First-principles data

r2SCAN meta-GGA run on Sb2O5 [C2/c], (100) surface, ending in O over Sb finished: outer atoms move out from slab middle (O) = 0.08 Å
r2SCAN+U run on rhombohedral In₃CrF₆ [R-3], (11-20) face, In termination above In, 4 F, In and F finished: outer atoms move out from slab middle (In) = -1.10 Å
r2SCAN meta-GGA run on monoclinic LaCO [C2/m], (11-1) face, O termination above C finished: outer atoms move out from slab middle (O) = -0.20 Å
r2SCAN+rVV10 run on tetragonal MnFeTe₂ [P-4m2], (001) face, Te termination above MnFe finished: outer atoms move out from slab middle (Te) = 0.01 Å
r2SCAN meta-GGA run on rhombohedral Bi₆NbO₁₂ [R-3], (11-20) face, Bi termination above O and O finished: outer atoms move out from slab middle (Bi) = -0.12 Å
r2SCAN meta-GGA run on tetragonal SrRu₂Zn₂B [P4/mmm], (001) face, a half-occupied layer of Sr termination above Zn finished: outer atoms move out from slab middle (Sr) = -0.25 Å
r2SCAN meta-GGA run on RhCu2 [P-3m1], (0001) surface, ending in Cu over Rh finished: outer atoms move out from slab middle (Cu) = -0.02 Å
r2SCAN meta-GGA run on monoclinic Ca₃Ga₂N₄ [C2/c], (100) face, a half-occupied layer of Ca termination above CaN finished: outer atoms move out from slab middle (Ca) = -0.12 Å
r2SCAN meta-GGA run on monoclinic BaV₂O₆ (barium metavanadate) [C2/m], (010) face, BaV₂O₆ termination above BaV₂O₆ finished: outer atoms move out from slab middle (Ba) = 0.27 Å, outer atoms move out from slab middle (V) = -0.18 Å
r2SCAN+rVV10 run on AlCl3 [C2/m], (010) surface, ending in 2 Cl over Al finished: outer atoms move out from slab middle (Cl) = 0.74 Å
r2SCAN+rVV10 run on monoclinic In₄Se₃S₂ [C2/m], (100) face, In termination above Se finished: outer atoms move out from slab middle (In) = 0.67 Å
r2SCAN+rVV10 run on rhombohedral NbS₂ (niobium disulfide) [R-3m], (01-18) face, S (out of NbS₂) termination above NbS (out of NbS₂) and NbS₂ finished: outer atoms move out from slab middle (S) = -0.34 Å
r2SCAN meta-GGA run on trigonal Zr₆O [P-31m], (2-1-11) face, 3 Zr termination above O finished: outer atoms move out from slab middle (Zr) = -0.12 Å
r2SCAN meta-GGA run on VCo3 [Pm-3m], (110) surface, ending in half a plane of Co over VCo finished: outer atoms move out from slab middle (Co) = -0.11 Å
r2SCAN meta-GGA run on hexagonal VSe (vanadium monoselenide) [P6₃/mmc], (10-12) face, Se termination above 2 V finished: outer atoms move out from slab middle (Se) = 0.03 Å
r2SCAN meta-GGA run on perovskite-type CeRh₃B, (111) face, a half-occupied layer of B termination above CeRh₃ finished: outer atoms move out from slab middle (B) = -0.18 Å